Simulation summary

[r2SCAN] NiPdGe (001) surface (P4/nmm): ΔE_ads(H2O) at the r²SCAN level = -0.36 eV, ΔE_ads(NH3) at the r²SCAN level = -0.64 eV, r2SCAN adsorption energy difference (H2O minus NH3) = 0.287 eV